Formula  System  Theory  Remark  Result
standard-density a-SiO<sub>2</sub> network prepared by the bond-switch technique  one H2O molecule, most favorable site in one cell, center to nearest glass atom 2.93 Å before insertion, shortest contact after insertion 2.04 Å for H–O, no thermal motion  r2SCAN+rVV10  the glass is a bond-switching model  7th largest harmonic wavenumber of the guest species with the host immobilized 160 cm-1; 8th largest harmonic wavenumber of the guest species with the host immobilized 130 cm-1; 9th largest harmonic wavenumber of the guest species with the host immobilized 90 cm-1
amorphous Ga2O3  one He atom, at one cell's bottleneck, in a ring of 4 Ga and 4 O atoms, centred 1.83 Å from the nearest atom of the undisturbed glass, closest contact He to O 2.00 Å, at the transition state  r2SCAN+rVV10  a learned potential made the glass  harmonic wavenumber ν̃ of the highest-frequency guest mode in a rigid glass matrix 780 cm-1; 2nd highest harmonic frequency of the guest (host atoms fixed) 640 cm-1
amorphous Ta2O5  one He atom, at one cell's bottleneck, in a ring of 7 Ta and 7 O atoms, centred 1.73 Å from the nearest atom of the undisturbed glass, closest contact He to O 2.09 Å, at the transition state  r2SCAN+rVV10  a learned potential made the glass  harmonic wavenumber ν̃ of the highest-frequency guest mode in a rigid glass matrix 670 cm-1; 2nd highest harmonic frequency of the guest (host atoms fixed) 340 cm-1
amorphous phase of Si<sub>4</sub>O<sub>5</sub>N<sub>2</sub>  one CO molecule, lowest-energy interstitial site of one cell, centre 3.12 Å from the nearest pristine host atom, shortest nonbonded contact O···O 2.99 Å, static configuration  r2SCAN+rVV10  a learned potential made the glass; for the intact gas, which may also react with the glass  harmonic wavenumber ν̃ of the highest-frequency guest mode in a rigid glass matrix 2180 cm-1; 2nd highest harmonic frequency of the guest (host atoms fixed) 150 cm-1; rigid-host harmonic frequency ω of guest mode 3 (in descending order of frequency) 100 cm-1; 4th largest harmonic wavenumber of the guest species with the host immobilized 100 cm-1; 5th largest harmonic wavenumber of the guest species with the host immobilized 70 cm-1; 6th largest harmonic wavenumber of the guest species with the host immobilized 50 cm-1
hydrogenated amorphous silicon carbide (SiC:H) with 42% H (modelled as Si40C44H60)  one H2 molecule, at one cell's lowest site, centred 2.74 Å from the nearest atom of the undisturbed glass, closest contact H to H 2.60 Å, at rest  r2SCAN+rVV10  the glass is a bond-switching model  harmonic wavenumber ν̃ of the highest-frequency guest mode in a rigid glass matrix 4340 cm-1; 2nd highest harmonic frequency of the guest (host atoms fixed) 170 cm-1; rigid-host harmonic frequency ω of guest mode 3 (in descending order of frequency) 150 cm-1; 4th largest harmonic wavenumber of the guest species with the host immobilized 120 cm-1
amorphous carbon-doped silicon oxide (SiCOH) with a methyl/Si molar ratio of one third (represented by Si<sub>30</sub>C<sub>10</sub>O<sub>55</sub>H<sub>30</sub>)  one HF molecule, at the top of the barrier in one periodic cell's bottleneck, closest contact 2.26 Å between H of the gas and O of the glass, opening centred 2.5 Å from the nearest atom of the undisturbed structure  r2SCAN+rVV10  the glass is a bond-switching model; a lower path may be missing  harmonic wavenumber ν̃ of the highest-frequency guest mode in a rigid glass matrix 3950 cm-1; 2nd highest harmonic frequency of the guest (host atoms fixed) 450 cm-1; rigid-host harmonic frequency ω of guest mode 3 (in descending order of frequency) 130 cm-1; 4th largest harmonic wavenumber of the guest species with the host immobilized 80 cm-1; 5th largest harmonic wavenumber of the guest species with the host immobilized 70 cm-1
amorphous InGaZnO4  one He atom, at one cell's lowest site, centred 1.35 Å from the nearest atom of the undisturbed glass, closest contact He to O 2.55 Å, at rest  r2SCAN+rVV10  a learned potential made the glass; bonds of the glass change  harmonic wavenumber ν̃ of the highest-frequency guest mode in a rigid glass matrix 350 cm-1; 2nd highest harmonic frequency of the guest (host atoms fixed) 310 cm-1; rigid-host harmonic frequency ω of guest mode 3 (in descending order of frequency) 140 cm-1
amorphous SiOCN with 11 at.% H (Si<sub>40</sub>O<sub>40</sub>N<sub>18</sub>C<sub>10</sub>H<sub>14</sub> model)  one CO2 molecule, at one cell's bottleneck, in a ring of 8 Si, 1 C, 1 N and 6 O atoms, centred 1.93 Å from the nearest atom of the undisturbed glass, closest contact O to O 2.40 Å, at the transition state  r2SCAN+rVV10  the glass is a bond-switching model; for the intact gas, which may also react with the glass  harmonic wavenumber ν̃ of the highest-frequency guest mode in a rigid glass matrix 2410 cm-1; 2nd highest harmonic frequency of the guest (host atoms fixed) 1350 cm-1; rigid-host harmonic frequency ω of guest mode 3 (in descending order of frequency) 630 cm-1; 4th largest harmonic wavenumber of the guest species with the host immobilized 610 cm-1; 5th largest harmonic wavenumber of the guest species with the host immobilized 370 cm-1; 6th largest harmonic wavenumber of the guest species with the host immobilized 240 cm-1
amorphous phosphosilicate with a 1:8 phosphorus-to-silicon atom ratio (represented by Si<sub>32</sub>P<sub>4</sub>O<sub>74</sub>)  one NH3 molecule, most favorable site in one cell, center to nearest glass atom 2.41 Å before insertion, shortest contact after insertion 1.80 Å for H–O, no thermal motion  r2SCAN+rVV10  the glass is a bond-switching model  harmonic wavenumber ν̃ of the highest-frequency guest mode in a rigid glass matrix 3540 cm-1; 2nd highest harmonic frequency of the guest (host atoms fixed) 3480 cm-1; rigid-host harmonic frequency ω of guest mode 3 (in descending order of frequency) 3280 cm-1; 4th largest harmonic wavenumber of the guest species with the host immobilized 1660 cm-1; 5th largest harmonic wavenumber of the guest species with the host immobilized 1620 cm-1; 6th largest harmonic wavenumber of the guest species with the host immobilized 1370 cm-1
amorphous phase of Si<sub>2</sub>N<sub>2</sub>O  one H2O molecule, at the top of the barrier in one periodic cell's bottleneck, closest contact 1.62 Å between H of the gas and O of the glass, opening centred 1.94 Å from the nearest atom of the undisturbed structure  r2SCAN+rVV10  a learned potential made the glass; for the intact gas, which may also react with the glass; the gas reacts beyond the saddle  7th largest harmonic wavenumber of the guest species with the host immobilized 500 cm-1; 8th largest harmonic wavenumber of the guest species with the host immobilized 460 cm-1
hydrogenated amorphous silicon carbonitride (SiCN:H) with 39% H (modelled as Si36N22C28H54)  one HCl molecule, at one cell's bottleneck, centred 1.8 Å from the nearest atom of the undisturbed glass, closest contact H to H 1.83 Å, at the transition state  r2SCAN+rVV10  the glass is a bond-switching model; for the intact gas, which may also react with the glass; what the saddle joins is unconfirmed; the top is approximate, as no saddle converged  harmonic wavenumber ν̃ of the highest-frequency guest mode in a rigid glass matrix 2680 cm-1; 2nd highest harmonic frequency of the guest (host atoms fixed) 420 cm-1; rigid-host harmonic frequency ω of guest mode 3 (in descending order of frequency) 350 cm-1; 4th largest harmonic wavenumber of the guest species with the host immobilized 150 cm-1; 5th largest harmonic wavenumber of the guest species with the host immobilized 80 cm-1
carbon-doped oxide (SiCOH) with two CH3 for every three Si (amorphous Si<sub>27</sub>C<sub>18</sub>O<sub>45</sub>H<sub>54</sub> model)  one H2O molecule, TS structure, migration bottleneck in one model cell, d(center–nearest atom) = 2 Å in the pristine glass, shortest contact r(H···H) = 2.08 Å  r2SCAN+rVV10  the glass is a bond-switching model; a lower path may be missing  7th largest harmonic wavenumber of the guest species with the host immobilized 140 cm-1; 8th largest harmonic wavenumber of the guest species with the host immobilized 110 cm-1
amorphous HfO2  one He atom, at one cell's bottleneck, in a ring of 5 Hf and 5 O atoms, centred 0.93 Å from the nearest atom of the undisturbed glass, closest contact He to Hf 1.95 Å, at the transition state  r2SCAN+rVV10  a learned potential made the glass; bonds of the glass change  harmonic wavenumber ν̃ of the highest-frequency guest mode in a rigid glass matrix 970 cm-1; 2nd highest harmonic frequency of the guest (host atoms fixed) 240 cm-1
amorphous organosilicate dielectric (SiCOH) with a CH<sub>2</sub> bridge fraction of 0.25 (model composition Si<sub>32</sub>C<sub>16</sub>O<sub>48</sub>H<sub>32</sub>)  one HF molecule, transition state for passage through the bottleneck of one cell (ring of 9 Si, 1 C and 8 O), centred 2.17 Å from the nearest atom of the undeformed glass, tightest contact H to O at 1.57 Å  r2SCAN+rVV10  the glass is a bond-switching model  harmonic wavenumber ν̃ of the highest-frequency guest mode in a rigid glass matrix 3380 cm-1; 2nd highest harmonic frequency of the guest (host atoms fixed) 910 cm-1; rigid-host harmonic frequency ω of guest mode 3 (in descending order of frequency) 680 cm-1; 4th largest harmonic wavenumber of the guest species with the host immobilized 310 cm-1; 5th largest harmonic wavenumber of the guest species with the host immobilized 210 cm-1
amorphous SiBCN with 8 at.% H (Si<sub>28</sub>B<sub>24</sub>N<sub>54</sub>C<sub>8</sub>H<sub>10</sub> model)  one N2 molecule, at one cell's bottleneck, in a ring of 8 Si, 3 B and 11 N atoms, centred 1.91 Å from the nearest atom of the undisturbed glass, closest contact N to H 2.21 Å, at the transition state  r2SCAN+rVV10  the glass is a bond-switching model; for the intact gas, which may also react with the glass  harmonic wavenumber ν̃ of the highest-frequency guest mode in a rigid glass matrix 2470 cm-1; 2nd highest harmonic frequency of the guest (host atoms fixed) 330 cm-1; rigid-host harmonic frequency ω of guest mode 3 (in descending order of frequency) 270 cm-1; 4th largest harmonic wavenumber of the guest species with the host immobilized 180 cm-1; 5th largest harmonic wavenumber of the guest species with the host immobilized 160 cm-1
fluorine-doped silicate glass (SiOF) with 7 at% F (Si<sub>36</sub>F<sub>8</sub>O<sub>68</sub> supercell)  one HCl molecule, at the transition state in the bottleneck of one simulation cell, within a ring of 11 Si and 11 O, centered 1.74 Å from the nearest atom of the unperturbed glass, shortest contact H···O 1.82 Å  r2SCAN+rVV10  the glass is a bond-switching model  harmonic wavenumber ν̃ of the highest-frequency guest mode in a rigid glass matrix 2740 cm-1; 2nd highest harmonic frequency of the guest (host atoms fixed) 580 cm-1; rigid-host harmonic frequency ω of guest mode 3 (in descending order of frequency) 380 cm-1; 4th largest harmonic wavenumber of the guest species with the host immobilized 230 cm-1; 5th largest harmonic wavenumber of the guest species with the host immobilized 140 cm-1